the reaction BH3* + F* → BH2* + HF* on Ru(0001) by harmonic transition-state theory on r2SCAN+rVV10//rev-vdW-DF2 (remark: the same calculation in rev-vdW-DF2 missed its lab check on barriers) -> log10 k_fwd (s⁻¹ per site, unit coverages) at 200 °C 1.1, log10 k_fwd (s⁻¹ per site, unit coverages) at 300 °C 3.2, log10 k_fwd (s⁻¹ per site, unit coverages) at 400 °C 4.7, log₁₀(k_−1/s⁻¹), reverse step, per site with θ = 1 for each reacting adsorbate, T = 300 °C 10.5
*CH3NC(CH3)O + *O → *CH3C(O)NCH2 + *OH on Ir(111) by harmonic transition-state theory on rev-vdW-DF2 (remark: this method missed its lab check on barriers) -> log10 k_fwd (s⁻¹ per site, unit coverages) at 200 °C -2.5, log10 k_fwd (s⁻¹ per site, unit coverages) at 300 °C 0.1, log10 k_fwd (s⁻¹ per site, unit coverages) at 400 °C 1.9, log₁₀(k_−1/s⁻¹), reverse step, per site with θ = 1 for each reacting adsorbate, T = 300 °C 2.0
the reaction Mo(N(CH3)2)4(NH)* → Mo(HN(CH3)2)(N(CH3)2)3N* on Mo/N-terminated β-Mo2N(001) by harmonic transition-state theory on RPBE//rev-vdW-DF2 -> log10 kf(200 °C) in s⁻¹ -3.2, log10 kf(300 °C) in s⁻¹ -0.4, log10 kf(400 °C) in s⁻¹ 1.6, decadic logarithm of the backward rate coefficient in s⁻¹ at 300 °C 5.3
surface reaction SiHI2(a) → SiI2(a) + H(a) on the Si termination of hexagonal MoSi2(10-11) by harmonic transition-state theory on RPBE//rev-vdW-DF2 (remark: the surface itself rearranges; an adsorbate has partly split; the saddle has no imaginary mode on a rigid slab; the barrier may be too low, as DFT didn't follow the whole path) -> log10 kf(200 °C) in s⁻¹ 12.3, log10 kf(300 °C) in s⁻¹ 12.4, log10 kf(400 °C) in s⁻¹ 12.4
*CH2C(O)CC(C)O + *O → *CHC(O)CC(C)O + *OH on Mo(321) by harmonic transition-state theory on RPBE//rev-vdW-DF2 -> log10 k_fwd (s⁻¹ per site, unit coverages) at 200 °C 1.6, log10 k_fwd (s⁻¹ per site, unit coverages) at 300 °C 3.6, log10 k_fwd (s⁻¹ per site, unit coverages) at 400 °C 5.0, log₁₀(k_−1/s⁻¹), reverse step, per site with θ = 1 for each reacting adsorbate, T = 300 °C 3.6
loss of one H atom from adsorbed CH3CH2CH2CH to the surface, forming CH3CH2CH2C* and H*, on Al-terminated Al3Ti(110) by harmonic transition-state theory on optB88-vdW//rev-vdW-DF2 (remark: the same calculation in rev-vdW-DF2 missed its lab check on barriers) -> log10 kf(200 °C) in s⁻¹ 8.5, log10 kf(300 °C) in s⁻¹ 9.3, log10 kf(400 °C) in s⁻¹ 9.9, log₁₀(k_−1/s⁻¹), reverse step, per site with θ = 1 for each reacting adsorbate, T = 300 °C 10.1
BHCl2(a) → BHCl(a) + Cl(a) on the Rh(111) facet by harmonic transition-state theory on r2SCAN+rVV10//rev-vdW-DF2 (remark: the same calculation in rev-vdW-DF2 missed its lab check on barriers; the slab's lower magnetic state isn't used; further bonds break past the saddle) -> log10 kf(200 °C) in s⁻¹ 11.9, log10 kf(300 °C) in s⁻¹ 12.0, log10 kf(400 °C) in s⁻¹ 12.2, log₁₀(k_−1/s⁻¹), reverse step, per site with θ = 1 for each reacting adsorbate, T = 300 °C 9.8, common logarithm of the reaction probability per molecule striking the surface from the gas at 300 °C 0.0
the reaction CH3CNCH2* → CH3CNCH* + H* on Al/Ir-terminated IrAl(110) by harmonic transition-state theory on optB88-vdW//rev-vdW-DF2 (remark: the same calculation in rev-vdW-DF2 missed its lab check on barriers) -> log10 kf(200 °C) in s⁻¹ 9.0, log10 kf(300 °C) in s⁻¹ 9.9, log10 kf(400 °C) in s⁻¹ 10.5, log₁₀(k_−1/s⁻¹), reverse step, per site with θ = 1 for each reacting adsorbate, T = 300 °C 4.3
reaction Al(N(CH3)2)2(acac)* → Al(N(CH3)2)(acac)* + N(CH3)2* on Al-terminated RuAl(100), acac: acetylacetonate by harmonic transition-state theory on RPBE//rev-vdW-DF2 (remark: the program warned about an electronic state) -> log10 kf(200 °C) in s⁻¹ 7.1, log10 kf(300 °C) in s⁻¹ 7.9, log10 kf(400 °C) in s⁻¹ 8.5, log₁₀(k_−1/s⁻¹), reverse step, per site with θ = 1 for each reacting adsorbate, T = 300 °C 7.7, common logarithm of the reaction probability per molecule striking the surface from the gas at 300 °C -4.2
the reaction SiHN(CH3)2* → N(CH3)2* + SiH* on Si-terminated C54-TiSi2(111) by harmonic transition-state theory on r2SCAN+rVV10//rev-vdW-DF2 (remark: the same calculation in rev-vdW-DF2 missed its lab check on barriers) -> log10 kf(200 °C) in s⁻¹ 4.6, log10 kf(300 °C) in s⁻¹ 5.9, log10 kf(400 °C) in s⁻¹ 6.8, log₁₀(k_−1/s⁻¹), reverse step, per site with θ = 1 for each reacting adsorbate, T = 300 °C 7.4
CH3CH(CH3)NC(CH3)NC(CH2)CH2(a) → CH3C(CH3)NC(CH3)NC(CH2)CH2(a) + H(a) on the Cu(111) facet by harmonic transition-state theory on optB88-vdW//rev-vdW-DF2 (remark: the same calculation in rev-vdW-DF2 missed its lab check on barriers) -> log10 kf(200 °C) in s⁻¹ 1.4, log10 kf(300 °C) in s⁻¹ 3.5, log10 kf(400 °C) in s⁻¹ 4.9, log₁₀(k_−1/s⁻¹), reverse step, per site with θ = 1 for each reacting adsorbate, T = 300 °C 6.9